Compound, System, Theory, Remark, O K-edge onset energy relative to that of the same atom in the defect-free cell [eV], O K-edge absorption centroid shift relative to the same atom without the defect [eV]
"amorphous multicomponent oxide with In, Ga and Zn cations in a mole ratio of 2:1:2", "O atom (neighbours Zn at 2.05 Å (which has 4 O), In at 2.08 Å (4 O), In at 2.10 Å (6 O), In at 2.17 Å (5 O); 2.25 Å from the defect) at an O vacancy (charge +2; the missing O was bonded to 1 In and 3 Zn; nearest metals Zn at 1.9 Å, Zn at 2.4 Å, Zn at 2.4 Å, In at 2.6 Å and Zn at 3.1 Å)", r2SCAN with a full core hole, such values missed their lab check; a learned potential made the glass, 0.42, -0.17
amorphous ternary oxide containing indium and gallium in a mole ratio of 2 to 1, "O atom (neighbours Ga at 1.80 Å (which has 4 O), Ga at 1.81 Å (4 O); 1.99 Å from the defect) at an O vacancy (charge 0; the missing O was bonded to 2 In and 1 Ga; nearest metals In at 1.7 Å, In at 1.7 Å, Ga at 2.6 Å, Ga at 3.1 Å and Ga at 3.3 Å)", LAK with a full core hole on r2SCAN geometries, such values missed their lab check; a learned potential made the glass; it may ionize in a larger cell, -0.76, 0.04
amorphous ternary oxide containing gallium and zinc in a mole ratio of 5 to 1, "O atom (of a hydroxyl; neighbours Ga at 1.85 Å (which has 4 O), Zn at 2.12 Å (4 O); H at 0.982 Å; 0.98 Å from the defect) at interstitial H (charge +1; as a hydroxyl; nearest metals Ga at 2.3 Å, Zn at 2.4 Å, Zn at 2.8 Å, Ga at 3.0 Å and Ga at 3.3 Å)", r2SCAN with a full core hole, such values missed their lab check; a learned potential made the glass, 1.68, 0.50
amorphous ternary oxide containing indium and gallium in a mole ratio of 1 to 2, "O atom (of a hydroxyl; neighbours In at 2.22 Å (which has 6 O), In at 2.24 Å (7 O), In at 2.35 Å (6 O); H at 0.984 Å; 0.98 Å from the defect) at interstitial H (charge +1; as a hydroxyl; nearest metals Ga at 2.4 Å, In at 2.6 Å, In at 2.7 Å, In at 2.9 Å and Ga at 3.1 Å)", r2SCAN with a full core hole, such values missed their lab check; a learned potential made the glass, 1.64, 0.91
amorphous ternary oxide containing gallium and zinc in a mole ratio of 1 to 2, "O atom (neighbours Zn at 1.95 Å (which has 4 O), Zn at 1.98 Å (3 O), Ga at 2.00 Å (4 O), Zn at 2.10 Å (4 O); 2.28 Å from the defect) at an O vacancy (charge 0; the missing O was bonded to 2 Ga and 2 Zn; nearest metals Ga at 1.5 Å, Zn at 1.5 Å, Ga at 1.9 Å, Zn at 2.9 Å and Ga at 3.5 Å)", r2SCAN with a full core hole, such values missed their lab check; a learned potential made the glass, -0.36, -0.11
"amorphous multicomponent oxide with In, Ga and Zn cations in a mole ratio of 3:1:2", "O atom (neighbours Ga at 1.89 Å (which has 4 O), Zn at 1.95 Å (4 O), Ga at 1.95 Å (5 O); 2.87 Å from the defect) at an O vacancy (charge +2; the missing O was bonded to 1 In, 1 Ga and 2 Zn; nearest metals Zn at 2.6 Å, Zn at 2.9 Å, Ga at 3.1 Å, In at 3.1 Å and In at 3.4 Å)", r2SCAN with half a core hole, such values missed their lab check; a learned potential made the glass; includes a lasting rearrangement of the glass, -0.36, 0.20
"amorphous multicomponent oxide with In, Ga and Zn cations in a mole ratio of 2:1:3", "O atom (neighbours Zn at 1.90 Å (which has 2 O), Zn at 1.96 Å (4 O), Zn at 2.03 Å (5 O), Zn at 2.08 Å (4 O); 2.83 Å from the defect) at an O vacancy (charge 0; the missing O was bonded to 1 In and 2 Zn; nearest metals Zn at 1.2 Å, In at 1.8 Å, Zn at 2.5 Å, Zn at 3.3 Å and Zn at 3.3 Å)", r2SCAN with a full core hole, such values missed their lab check; a learned potential made the glass, -0.38, 0.01
amorphous ternary oxide containing indium and gallium in a mole ratio of 3 to 1, "O atom (neighbours In at 2.11 Å (which has 5 O), In at 2.14 Å (5 O), In at 2.25 Å (5 O), In at 2.55 Å (5 O); 2.35 Å from the defect) at an O vacancy (charge +2; the missing O was bonded to 3 In; nearest metals In at 2.2 Å, In at 2.3 Å, In at 2.4 Å, Ga at 3.6 Å and Ga at 3.8 Å)", r2SCAN with a full core hole, such values missed their lab check; a learned potential made the glass; includes a lasting rearrangement of the glass, 0.00, -0.09
amorphous ternary oxide containing gallium and zinc in a mole ratio of 1 to 5, "O atom (neighbours Zn at 1.97 Å (which has 3 O), Zn at 1.98 Å (4 O), Zn at 1.98 Å (3 O), Zn at 1.98 Å (4 O); 2.65 Å from the defect) at an O vacancy (charge 0; the missing O was bonded to 4 Zn; nearest metals Zn at 1.5 Å, Zn at 1.8 Å, Zn at 1.9 Å, Zn at 2.5 Å and Zn at 3.3 Å)", LAK with a full core hole on r2SCAN geometries, such values missed their lab check; a learned potential made the glass, -0.05, 0.07
amorphous InGaZnO4 of low density (4.75 g/cm³), "O atom (neighbours Ga at 1.88 Å (which has 4 O), Ga at 1.91 Å (4 O), In at 2.29 Å (5 O); 2.28 Å from the defect) at an O vacancy (charge +2; the missing O was bonded to 2 In and 1 Ga; nearest metals In at 1.9 Å, In at 2.5 Å, Ga at 2.7 Å, Ga at 3.4 Å and In at 3.8 Å)", LAK with a full core hole on r2SCAN geometries, such values missed their lab check; a learned potential made the glass, -0.58, -0.33
"amorphous multicomponent oxide with In, Ga and Zn cations in a mole ratio of 2:1:1", "O atom (neighbours Zn at 1.91 Å (which has 4 O), In at 2.09 Å (5 O), In at 2.16 Å (6 O), Ga at 2.31 Å (4 O); 2.34 Å from the defect) at an O vacancy (charge 0; the missing O was bonded to 1 In, 1 Ga and 2 Zn; nearest metals In at 1.5 Å, Ga at 1.8 Å, Zn at 1.8 Å, Zn at 2.8 Å and Ga at 3.7 Å)", r2SCAN with a full core hole, such values missed their lab check; a learned potential made the glass, -0.50, -0.38
"amorphous multicomponent oxide with In, Ga and Zn cations in a mole ratio of 1:3:6", "O atom (of a hydroxyl; neighbours Zn at 1.97 Å (which has 4 O), Zn at 2.07 Å (4 O), In at 2.34 Å (6 O); H at 0.993 Å; 0.99 Å from the defect) at interstitial H (charge +1; as a hydroxyl; nearest metals Zn at 2.3 Å, Zn at 2.4 Å, Zn at 2.5 Å, Zn at 2.6 Å and In at 2.8 Å)", r2SCAN with half a core hole, such values missed their lab check; a learned potential made the glass; includes a lasting rearrangement of the glass, 1.87, 1.88
amorphous In-Ga-Zn oxide (In:Ga:Zn = 4:1:1), "O atom (neighbours In at 2.03 Å (which has 5 O), In at 2.12 Å (5 O), In at 2.17 Å (5 O); 2.7 Å from the defect) at an O vacancy (charge 0; the missing O was bonded to 3 In; nearest metals In at 1.7 Å, In at 2.1 Å, In at 2.5 Å, In at 3.1 Å and In at 3.1 Å)", r2SCAN with half a core hole, such values missed their lab check; a learned potential made the glass; it may ionize in a larger cell, -0.10, -0.27
amorphous ternary oxide containing indium and zinc in a mole ratio of 2 to 1, "O atom (of a hydroxyl; neighbours In at 2.08 Å (which has 5 O), In at 2.10 Å (5 O); H at 0.997 Å; 1.0 Å from the defect) at interstitial H (charge +1; as a hydroxyl; nearest metals Zn at 2.5 Å, In at 2.6 Å, In at 2.7 Å, In at 3.1 Å and Zn at 3.1 Å)", LAK with a full core hole on r2SCAN geometries, such values missed their lab check; a learned potential made the glass; includes a lasting rearrangement of the glass, 1.27, 0.92
"amorphous multicomponent oxide with In, Ga and Zn cations in a mole ratio of 2:2:1", "O atom (of a hydroxyl; neighbours Zn at 2.04 Å (which has 5 O), In at 2.23 Å (6 O), In at 2.38 Å (7 O); H at 0.970 Å; 0.97 Å from the defect) at interstitial H (charge +1; as a hydroxyl; nearest metals In at 2.5 Å, In at 2.7 Å, In at 2.7 Å, In at 2.7 Å and Zn at 2.7 Å)", r2SCAN with a full core hole, such values missed their lab check; a learned potential made the glass; includes a lasting rearrangement of the glass, 2.28, 1.04
amorphous ternary oxide containing indium and zinc in a mole ratio of 5 to 1, "O atom (of a hydroxyl; neighbours Zn at 2.01 Å (which has 4 O), In at 2.17 Å (5 O); H at 0.968 Å; 0.97 Å from the defect) at interstitial H (charge +1; as a hydroxyl; nearest metals Zn at 2.4 Å, In at 2.7 Å, In at 2.8 Å, In at 3.0 Å and In at 3.5 Å)", r2SCAN with a full core hole, such values missed their lab check; a learned potential made the glass, 2.06, 0.80
amorphous ternary oxide containing indium and zinc in a mole ratio of 1 to 2, "O atom (neighbours Zn at 2.02 Å (which has 4 O), Zn at 2.02 Å (4 O), Zn at 2.05 Å (4 O), In at 2.15 Å (5 O); 1.66 Å from the defect) at an O vacancy (charge +2; the missing O was bonded to 1 In and 3 Zn; nearest metals Zn at 1.8 Å, In at 2.5 Å, Zn at 2.5 Å, Zn at 2.6 Å and In at 3.3 Å)", r2SCAN with a full core hole, such values missed their lab check; a learned potential made the glass; includes a lasting rearrangement of the glass, -0.25, -0.20
amorphous In-Ga oxide (In:Ga = 1:5), "O atom (neighbours Ga at 1.85 Å (which has 4 O), Ga at 1.91 Å (4 O), Ga at 1.96 Å (4 O); 2.23 Å from the defect) at an O vacancy (charge +2; the missing O was bonded to 3 Ga; nearest metals Ga at 1.8 Å, Ga at 2.3 Å, Ga at 2.4 Å, Ga at 2.5 Å and In at 3.5 Å)", r2SCAN with a full core hole, such values missed their lab check; a learned potential made the glass, 0.24, -0.15
amorphous In-Ga-Zn oxide (In:Ga:Zn = 5:1:6), "O atom (neighbours Ga at 1.85 Å (which has 4 O), Zn at 1.97 Å (4 O), Zn at 2.10 Å (4 O), In at 2.24 Å (6 O); 3.59 Å from the defect) at an O vacancy (charge 0; the missing O was bonded to 2 In and 2 Zn; nearest metals In at 1.8 Å, In at 1.9 Å, Zn at 2.0 Å, Zn at 2.6 Å and Ga at 3.7 Å)", r2SCAN with a full core hole, such values missed their lab check; a learned potential made the glass, 0.33, 0.10
glassy Ga2O3, "O atom (neighbours Ga at 1.83 Å (which has 4 O), Ga at 2.01 Å (5 O), Ga at 2.10 Å (5 O); 2.22 Å from the defect) at an O vacancy (charge +2; the missing O was bonded to 3 Ga; nearest metals Ga at 1.8 Å, Ga at 2.5 Å, Ga at 2.5 Å, Ga at 2.5 Å and Ga at 3.1 Å)", LAK with a full core hole on r2SCAN geometries, such values missed their lab check; a learned potential made the glass; includes a lasting rearrangement of the glass, -0.29, -0.56
"amorphous multicomponent oxide with In, Ga and Zn cations in a mole ratio of 1:3:2", "O atom (neighbours Zn at 1.87 Å (which has 4 O), Zn at 1.97 Å (4 O), In at 2.03 Å (5 O); 3.18 Å from the defect) at an O vacancy (charge +2; the missing O was bonded to 2 In and 2 Zn; nearest metals In at 2.0 Å, In at 2.2 Å, Zn at 2.7 Å, Zn at 3.2 Å and Zn at 3.7 Å)", r2SCAN with half a core hole, such values missed their lab check; a learned potential made the glass, -0.11, 0.39
amorphous In-Ga-Zn oxide (In:Ga:Zn = 1:2:1), "O atom (neighbours Ga at 1.93 Å (which has 4 O), Ga at 1.93 Å (4 O), Zn at 1.99 Å (4 O), Zn at 2.20 Å (4 O); 2.36 Å from the defect) at an O vacancy (charge +2; the missing O was bonded to 1 In, 2 Ga and 1 Zn; nearest metals In at 2.2 Å, Ga at 2.3 Å, Ga at 2.3 Å, Zn at 2.4 Å and Ga at 3.2 Å)", r2SCAN with half a core hole, such values missed their lab check; a learned potential made the glass; includes a lasting rearrangement of the glass, 0.26, -0.43
amorphous In-Ga-Zn oxide (In:Ga:Zn = 1:1:2), "O atom (of a hydroxyl; neighbours Zn at 1.97 Å (which has 4 O), Zn at 2.00 Å (4 O), Zn at 2.38 Å (4 O); H at 0.982 Å; 0.98 Å from the defect) at interstitial H (charge +1; as a hydroxyl; nearest metals Zn at 2.3 Å, Zn at 2.4 Å, Ga at 2.8 Å, Zn at 3.1 Å and Ga at 3.2 Å)", r2SCAN with a full core hole, such values missed their lab check; a learned potential made the glass, 1.61, 0.70
amorphous ternary oxide containing indium and zinc in a mole ratio of 1 to 5, "O atom (neighbours Zn at 1.94 Å (which has 4 O), Zn at 1.99 Å (4 O), Zn at 2.10 Å (5 O), In at 2.15 Å (6 O); 3.1 Å from the defect) at an O vacancy (charge +2; the missing O was bonded to 4 Zn; nearest metals Zn at 2.2 Å, Zn at 2.2 Å, Zn at 2.3 Å, Zn at 2.6 Å and In at 2.9 Å)", r2SCAN with half a core hole, such values missed their lab check; a learned potential made the glass, -0.33, -0.03